compound & symmetry & method & result \\
\hline
K2SrI2Cl2 & I4/mmm & r2SCAN+rVV10 shifted to the HSE06 gap & ordinary index no at 589 nm (E ⊥ c) 1.72; refractive index n in the crystallographic c direction at λ = 589 nm 1.75 \\
Cs2LiGaP2 & Ibam & r2SCAN+rVV10 shifted to the HSE06 gap & a-axis refractive index at 589 nm 2.88; nb(589 nm) 2.74; refractive index n in the crystallographic c direction at λ = 589 nm 3.04 \\
C10H14N3O8P & P-1 & r2SCAN+rVV10 shifted to the HSE06 gap & refractive index at 589 nm for light polarized at 19° to a 1.57; refractive index at 48° from [001] at a wavelength of 589 nm 2.06; principal refractive index at 589 nm (37° from b) 2.19 \\
Ba2B4Se13 & P21/c & r2SCAN shifted to the HSE06 gap & nb(589 nm) 2.45; refractive index at 24° from [001] at a wavelength of 589 nm 2.59; refractive index at 589 nm for light polarized at 38° to a 2.95 \\
CoMoTeO6 & P21212 & r2SCAN+U+rVV10 shifted to the HSE06 gap & a-axis refractive index at 589 nm 2.34; nb(589 nm) 2.41; refractive index n in the crystallographic c direction at λ = 589 nm 2.17 \\
AgGaI3Br & P1 & r2SCAN shifted to the HSE06 gap + SOC & refractive index at 15° from [001] at a wavelength of 589 nm 2.11; principal refractive index at 589 nm (46° from b) 2.16; refractive index at 589 nm for light polarized at 55° to a 2.18 \\
Ba4Cr2NbS9 & P321 & r2SCAN shifted to the HSE06 gap & ordinary index no at 589 nm (E ⊥ c) 2.60; refractive index n in the crystallographic c direction at λ = 589 nm 3.25 \\
CsAlVF6 & Imma & r2SCAN+U shifted to the HSE06 gap & a-axis refractive index at 589 nm 1.48; nb(589 nm) 1.49; refractive index n in the crystallographic c direction at λ = 589 nm 1.48 \\